With DFT-r2SCAN, we obtain for a neutral Ga vacancy defect (v_Ga) (next to 4 Sb) in Ga7P3As2Sb2 [Cm, monoclinic] (vs. pure elements, 42 atoms/cell) an E_form of 1.06 eV.
Calculations on the (100) surface of NiAgCu2 [I4/mmm] (7.5 Å film) with HISS (remark: doubtful: it includes the strain energy of another functional's geometry) yield a surface energy of 1.32 J/m2.
With DFT-HSE06, we obtain for NiCuCo3 [Cm, monoclinic] (remark: doubtful: the cell isn't fully relaxed) a total magnetic moment per atom of 1.39 Bohr magnetons per atom.
With DFT-PBEsol, we obtain for PdPtNi6B4 [Amm2] a density of electronic states g(E) within roughly 0.4 eV on either side of the Fermi level of 0.601 states/eV per atom and an energy relative to the composition-weighted average of PdNi3B2 and PtNi3B2 in their Fmm2 forms of -0.468 meV atom⁻¹.